Q: What does transition-state theory on rev-vdW-DF2//r2SCAN+rVV10 give for the reaction N-H* + Ru(EtCp)2 → N-Ru(EtCp)* + EtCpH (Ru(EtCp)2 = bis(ethylcyclopentadienyl)ruthenium) at a full inhibitor layer of pinacolborane (bound by HBpin + H* → BC6H12O2* + H2; 1.7 per nm²) on amorphous Si3N4 with 4.3 NH2 and 4.3 NH per nm² (1.16 nm² cell, gas at 10 Pa) (remark: not checked against measurements; its edge-sharing tetrahedra may be unusually reactive; one patch of a glass that a learned potential made; the slab has a lower form; with estimated vibrations)?
A: The log10 of the net turnover frequency in s⁻¹ at 150 °C, neglecting competing reactions is -26.1, the log10 of the net turnover frequency in s⁻¹ at 250 °C, neglecting competing reactions is -20.6 and the log10 of the net turnover frequency in s⁻¹ at 350 °C, neglecting competing reactions is -17.3.

Task: estimate the transition-state theory on rev-vdW-DF2//r2SCAN+rVV10 result for the reaction O-H* + TiCl4 → O-TiCl3* + HCl at a full inhibitor layer of (dimethylamino)trimethylsilane (bound by SiMe3(NMe2) + H* → SiC3H9* + C2H7N; 3.4 per nm²), less one molecule per cell, on OH-terminated amorphous TiO2 (4.1 OH nm⁻²) (1.46 nm² cell, gas at 10 Pa) (remark: not checked against measurements; one patch of a glass that a learned potential made; with estimated vibrations).
Answer: log10 of the net turnover frequency in s⁻¹ at 150 °C, neglecting competing reactions -0.2, log10 of the net turnover frequency in s⁻¹ at 250 °C, neglecting competing reactions -0.4 and log10 of the net turnover frequency in s⁻¹ at 350 °C, neglecting competing reactions -0.4

Q: What does transition-state theory on rev-vdW-DF2//r2SCAN+rVV10 give for bis(acetylacetonato)dioxomolybdenum adsorbed on bare Cu(111) (1.48 nm² cell, gas at 10 Pa) (remark: this method missed its lab check on desorption)?
A: The lg θeq for molecular adsorption at 250 °C, with no reactions considered is -2.4.

Q: What does transition-state theory on optB88-vdW//r2SCAN+rVV10 give for the reaction [C6H6N]* + Ru(EtCp)2 → EtCp* + [C6H6N]Ru(EtCp) (Ru(EtCp)2 = bis(ethylcyclopentadienyl)ruthenium) at a full inhibitor layer of aniline (bound by aniline + OH* → C6H6N* + H2O; 4.9 per nm²) on hydroxylated wz-ZnO(0001) slab with a bridging OH surface density of 5.6 nm⁻² (1.44 nm² cell, gas at 10 Pa) (remark: not checked against measurements; a surface atom is drawn up, over an unknown barrier; from a constrained structure, not a true saddle; the final products' energy is unknown; the polar slab has an unscreened field; with estimated vibrations)?
A: The log10 of the net turnover frequency in s⁻¹ at 150 °C, neglecting competing reactions is -55.7, the log10 of the net turnover frequency in s⁻¹ at 250 °C, neglecting competing reactions is -45.2 and the log10 of the net turnover frequency in s⁻¹ at 350 °C, neglecting competing reactions is -38.1.

Task: estimate the transition-state theory on ωB97M-V//r2SCAN+rVV10 result for the reaction Ru(dmbd)(CO)3 → Ru(dmbd)(CO)2* + CO (Ru(dmbd)(CO)3 = tricarbonyl(2,3-dimethylbutadiene)ruthenium) on hydroxylated monoclinic HfO2(-111), with 2.3 terminal OH and 2.3 bridging OH per nm² (1.31 nm² cell, gas at 10 Pa) (remark: not checked against measurements; with estimated vibrations).
Answer: Arrhenius-form activation energy for release of the gaseous product from the surface at 250 °C 0.58 eV and decadic logarithm of the rate constant for release of the gaseous product from the surface in s⁻¹ at 250 °C 8.1

Task: estimate the transition-state theory on r2SCAN+rVV10 result for the reaction O-H* + Ru(EtCp)2 → O-Ru(EtCp)* + EtCpH (Ru(EtCp)2 = bis(ethylcyclopentadienyl)ruthenium) at a full inhibitor layer of octylphosphonic acid (bound by OctPO3H2 + OH* → PC8H18O3* + H2O; 4.1 per nm²), less one molecule per cell, on OH-terminated amorphous SiO2 (4.1 OH nm⁻²) (1.45 nm² cell, gas at 10 Pa) (remark: not checked against measurements; from a constrained structure, not a true saddle; one patch of a glass that a learned potential made; the reference layer relaxed to a lower form; the slab has a lower form; with estimated vibrations).
Answer: log10 of the attempt frequency for reaction from the adsorbed state in s⁻¹ at 250 °C 11.1 and log10(k/s⁻¹) from the adsorbed state at 250 °C -21.0

Task: estimate the transition-state theory on rev-vdW-DF2//r2SCAN+rVV10 result for the reaction Ru(cymene)(chd) → Ru(cymene)* + chd* (Ru(cymene)(chd) = (1,3-cyclohexadiene)(p-cymene)ruthenium) on bare Mo(110) surface (1.12 nm² cell, gas at 10 Pa) (remark: this method missed its lab check on sticking probabilities; a higher saddle may lie on the way; crowded by its periodic images; the adsorbed molecule has a nearly broken bond; with estimated vibrations).
Answer: log10(k/s⁻¹) from the adsorbed state at 250 °C -5.6

Task: estimate the transition-state theory on optB88-vdW//r2SCAN+rVV10 result for the reaction O-H* + MoCl5 → O-MoCl4* + HCl at a full inhibitor layer of (dimethylamino)trimethylsilane (bound by SiMe3(NMe2) + H* → SiC3H9* + C2H7N; 2.7 per nm²) on amorphous MoO3 with 4.1 OH per nm² (a model of molybdenum's native oxide) (1.46 nm² cell, gas at 10 Pa) (remark: not checked against measurements; a surface atom is drawn up, over an unknown barrier; from a constrained structure, not a true saddle; may be too low, as electrons probably enter the slab's coarsely sampled conduction band; one patch of a glass that a learned potential made; the true top may be higher; with estimated vibrations).
Answer: activation energy for reaction out of the adsorbed state from the Arrhenius equation at 400 °C 0.40 eV, log10(k/s⁻¹) from the adsorbed state at 400 °C 10.2 and log10 of the probability of reaction per gas-surface collision at 400 °C -1.8

Task: estimate the transition-state theory on rev-vdW-DF2//r2SCAN+rVV10 result for bis(ethylcyclopentadienyl)ruthenium adsorbed on a full inhibitor layer of phenylphosphonic acid (bound by PhPO3H2 → PC6H6O3* + ½ H2; 4.5 per nm²), less one molecule per cell, on TiN(100) (clean surface) (1.78 nm² cell) (remark: not checked against measurements; with estimated vibrations).
Answer: log10[k_des,mol (s⁻¹)] at 150 °C 12.2

Task: estimate the transition-state theory on rev-vdW-DF2//r2SCAN+rVV10 result for H2O adsorbed on a full inhibitor layer of acetylacetone (enol) (bound by Hacac → C5H7O2* + ½ H2; 2.7 per nm²) on bare Co(0001) surface (1.47 nm² cell, gas at 10 Pa) (remark: r2SCAN+rVV10 missed its lab check on layers' densities and losses).
Answer: lg θeq for molecular adsorption at 250 °C, with no reactions considered -7.7

Task: estimate the transition-state theory on r2SCAN+rVV10 result for the reaction Hf(MeCp)2Me(OMe) → Hf(MeCp)2(OMe)* + Me* (Hf(MeCp)2Me(OMe) = methoxo(methyl)bis(methylcyclopentadienyl)hafnium) at a full inhibitor layer of butanethiol (bound by BuSH → C4H9S* + ½ H2; 6.1 per nm²), less one molecule per cell, on bare W(110) surface (1.48 nm² cell, gas at 10 Pa) (remark: not checked against measurements; from a constrained structure, not a true saddle; the final products' energy is unknown; the reference layer relaxed to a lower form; with estimated vibrations).
Answer: log10 of the net turnover frequency in s⁻¹ at 150 °C, neglecting competing reactions -66.5, log10 of the net turnover frequency in s⁻¹ at 250 °C, neglecting competing reactions -54.8 and log10 of the net turnover frequency in s⁻¹ at 350 °C, neglecting competing reactions -46.8

Task: estimate the transition-state theory on optB88-vdW//r2SCAN+rVV10 (no better than guessing on published processes) result for the initial uptake of MoF6 with no inhibitor on bare WC(0001), ending in W versus amorphous Si3N4 with 4.3 NH2 and 4.3 NH per nm² (precursor at 10 Pa) (remark: r2SCAN+rVV10 missed its lab check on sticking probabilities; first steps on ideal surfaces, not a film's selectivity; one patch of a glass that a learned potential made; the slab has a lower form; this approach missed its lab check on selectivity; uptake on WC(0001) may be too high).
Answer: log10 of the uptake rate ratio, WC(0001) versus Si3N4, 250 °C 0.5 and log10 of the uptake rate ratio, WC(0001) versus Si3N4, 400 °C 1.8

Q: What does transition-state theory on ωB97M-V//r2SCAN+rVV10 give for the reaction C5H13O2Si* + H* → C3H8 + C2H6O2Si* at a full inhibitor layer of trimethoxy(propyl)silane (bound by Si(nPr)(OMe)3 + H* → SiC5H13O2* + CH4O; 2.0 per nm²) on amorphous WO3 with 4.1 OH per nm² (a model of tungsten's native oxide) (1.46 nm² cell) (remark: r2SCAN+rVV10 missed its lab check on layers' densities and losses; a higher saddle may lie on the way; a lower path may exist; a structure isn't fully relaxed; one patch of a glass that a learned potential made; with estimated vibrations)?
A: The log10 of the net turnover frequency in s⁻¹ at 150 °C, neglecting competing reactions is -13.9, the log10 of the net turnover frequency in s⁻¹ at 250 °C, neglecting competing reactions is -8.9, the log10 of the net turnover frequency in s⁻¹ at 350 °C, neglecting competing reactions is -5.5 and the log10 of the net turnover frequency in s⁻¹ at 450 °C, neglecting competing reactions is -3.0.

Task: estimate the transition-state theory on r2SCAN+rVV10 result for the reaction C4H9S* → C4H9* + S* at a full inhibitor layer of butanethiol (bound by BuSH → C4H9S* + ½ H2; 5.7 per nm²) on bare Ru(0001) (1.57 nm² cell) (remark: this method missed its lab check on layers' densities and losses; the loss may only thin the layer; the product can fall back, so it assumes a further step that takes 1 s; the products may lie far above their lowest places; with estimated vibrations).
Answer: log10 of the net turnover frequency in s⁻¹ at 150 °C, neglecting competing reactions -3.1 and log10 of the net turnover frequency in s⁻¹ at 250 °C, neglecting competing reactions -2.6

Q: What does optB88-vdW//r2SCAN+rVV10 give for the reaction HfCp(NMe2)3 → C11H22HfN3* + H* (by C-H scission; HfCp(NMe2)3 = (cyclopentadienyl)tris(dimethylamido)hafnium) on bare W-terminated (0001) surface of WC (0.88 nm² cell) (remark: r2SCAN+rVV10 missed its lab check on barriers; crowded by its periodic images)?
A: The surface reaction barrier starting from the adsorbed state is 0.58 eV and the transition-state level, with the zero of energy at the separated reactants is -2.55 eV.

Q: What does r2SCAN+rVV10 give for the reaction C10H23Si* + H2 → C10H24Si + H* at a full inhibitor layer of (dimethylamino)dimethyl(octyl)silane (bound by SiMe2(nOct)(NMe2) + H* → SiC10H23* + C2H7N; 2.7 per nm²) on OH-terminated amorphous Al2O3 (7.2 OH nm⁻²) (1.11 nm² cell) (remark: this method missed its lab check on layers' densities and losses; a lower path may exist; crowded by its periodic images; one patch of a glass that a learned potential made; the slab has a lower form)?
A: The transition-state level, with the zero of energy at the separated reactants is 2.25 eV.

Q: What does r2SCAN+rVV10 give for the reaction Hf(NEtMe)4 → Hf(NEtMe)3* + NEtMe* (Hf(NEtMe)4 = tetrakis(ethylmethylamido)hafnium) on bare NiAl(110) (0.92 nm² cell) (remark: not checked against measurements)?
A: The reaction energy from the separated reactants to the adsorbed products is -1.89 eV.

Task: estimate the transition-state theory on r2SCAN+rVV10 (no better than guessing on published processes) result for the initial uptake of HfCl4 with no inhibitor on bare RuO2(110) surface versus an amorphous SiO2 surface with 4.1 OH per nm² (precursor at 10 Pa) (remark: this method missed its lab check on sticking probabilities; first steps on ideal surfaces, not a film's selectivity; one patch of a glass that a learned potential made; the slab has a lower form; this approach missed its lab check on selectivity; uptake on RuO2(110) may be too high).
Answer: log10 of the uptake rate ratio, RuO2(110) versus SiO2, 150 °C 0.0, log10 of the uptake rate ratio, RuO2(110) versus SiO2, 250 °C 0.0 and log10 of the uptake rate ratio, RuO2(110) versus SiO2, 350 °C 0.0

Task: estimate the transition-state theory on optB88-vdW//r2SCAN+rVV10 result for the reaction C3H9OSi* + H* → C3H10OSi at a full inhibitor layer of (dimethylamino)trimethylsilane (bound by SiMe3(NMe2) + H* → SiC3H9* + C2H7N; 2.5 per nm²) on model Ru native oxide: disordered RuO2 overlayer on Ru(0001), 3.8 OH per nm² (1.57 nm² cell) (remark: r2SCAN+rVV10 missed its lab check on layers' densities and losses; its electronic state is in doubt; one patch of a glass that a learned potential made).
Answer: forward Arrhenius activation energy at 250 °C 0.51 eV, log10(kf/s⁻¹) at 250 °C 8.4, log10(k_rev/s⁻¹) at 250 °C 10.0, Arrhenius-form activation energy for release of the gaseous product from the surface at 250 °C 1.56 eV and decadic logarithm of the rate constant for release of the gaseous product from the surface in s⁻¹ at 250 °C 3.7

Task: estimate the rev-vdW-DF2//r2SCAN+rVV10 result for the reaction Ru(EtCp)(dmpd) → C14H19Ru* + H* (by C-H scission; Ru(EtCp)(dmpd) = (2,4-dimethylpentadienyl)(ethylcyclopentadienyl)ruthenium) on bare C54-TiSi2(001) (1.57 nm² cell) (remark: r2SCAN+rVV10 missed its lab check on barriers; a higher saddle may lie on the way; the slab has a lower form).
Answer: transition-state level, with the zero of energy at the separated reactants -1.90 eV

Q: What does transition-state theory on optB88-vdW//r2SCAN+rVV10 give for MoO2Cl2 adsorbed on a full inhibitor layer of (dimethylamino)trimethylsilane (bound by SiMe3(NMe2) → SiC5H14N* + ½ H2; 1.9 per nm²) on pristine cubic TaN(100), distorted (1.54 nm² cell) (remark: not checked against measurements; its electronic state is in doubt; the ideal slab's distortion is peculiar to this cell; with estimated vibrations)?
A: The Arrhenius activation energy of molecular desorption at 400 °C is 5.26 eV, the log10[k_des,mol (s⁻¹)] at 250 °C is -30.9, the log10[k_des,mol (s⁻¹)] at 400 °C is -19.6 and the log10[k_des,mol (s⁻¹)] at 550 °C is -12.4.

Task: estimate the transition-state theory on rev-vdW-DF2//r2SCAN+rVV10 result for the reaction MoO2Cl2 → MoO2Cl* + Cl* on bare Rh(111) surface (0.99 nm² cell, gas at 10 Pa) (remark: this method missed its lab check on sticking probabilities; an upper limit; its electronic state is in doubt; no saddle was found; r2SCAN+rVV10's magnetism here may be an artefact).
Answer: log10 of the net turnover frequency in s⁻¹ at 150 °C, neglecting competing reactions 4.3, log10 of the net turnover frequency in s⁻¹ at 250 °C, neglecting competing reactions 4.2, log10 of the net turnover frequency in s⁻¹ at 350 °C, neglecting competing reactions 4.2 and log10 of the net turnover frequency in s⁻¹ at 450 °C, neglecting competing reactions 3.9

Task: estimate the transition-state theory on HSE06-D3(BJ)//r2SCAN+rVV10 result for the reaction Mo(CO)5* + H2 → Mo(CO)4(H2)* + CO on wurtzite CoO(0001) with 5.7 bridging OH per nm² (a model of cobalt's native oxide), carrying the product of Mo(CO)6 → Mo(CO)5* + CO (1.40 nm² cell, gas at 10 Pa) (remark: not checked against measurements; a lower path may exist; the ligand could probably leave far faster unaided).
Answer: log10 of the net turnover frequency in s⁻¹ at 150 °C, neglecting competing reactions -8.6, log10 of the net turnover frequency in s⁻¹ at 250 °C, neglecting competing reactions -6.1, log10 of the net turnover frequency in s⁻¹ at 350 °C, neglecting competing reactions -4.4 and log10 of the net turnover frequency in s⁻¹ at 450 °C, neglecting competing reactions -3.1

Task: estimate the RPBE//r2SCAN+rVV10 result for the reaction MoOCl4 → MoOCl3* + Cl* on TiC(100) (clean surface) (1.21 nm² cell) (remark: r2SCAN+rVV10 missed its lab check on barriers).
Answer: surface reaction barrier starting from the adsorbed state 0.58 eV and transition-state level, with the zero of energy at the separated reactants -1.05 eV